DFT-r2SCAN gives a (112) slab of tetragonal NpDy$_3$O$_8$ (No. 139) (remark: 4f levels left out) a valence band maximum below the vacuum level of 6.61 eV.
DFT-r2SCAN gives the (11-22) surface of NaBeN (P63/mmc) a valence band maximum below the vacuum level of 2.42 eV.
DFT-r2SCAN predicts that the (110) surface of ThSiO4 (P21/c) has a valence band maximum below the vacuum level of 7.22 eV.
r²SCAN+rVV10 gives a (11$\bar{2}$0) slab of rhombohedral ordered Hg$_{0.5}$Cd$_{0.5}$Te (No. 160) a valence band maximum below the vacuum level of 5.26 eV.